Calculated properties

an O vacancy near the amorphous SiO2/β-Ga2O3(-201) interface (within a-SiO2, 5.7 Å beyond interface 1, first shell of 2 Si) was studied in TASK (remark: one site in one model; a metastable level in HSE06; the same calculation in HSE06 missed its lab check), where its ε(+1/0) above the β-Ga2O3 valence band maximum equals 0.27 eV. Within TASK, C on O's site with added H near the interface of amorphous Al2O3 on β-Ga2O3(-201) (0.8 Å on the β-Ga2O3 side of interface 1) (remark: one site in one model; the passivant doesn't stay bonded at the defect; the defect moves or rebonds away from this site; includes a wider rearrangement of the stack; an unsure charge correction; the same calculation in HSE06 missed its lab check) is found to have an ε(+7/+5) above the β-Ga2O3 valence band maximum of 1.59 eV.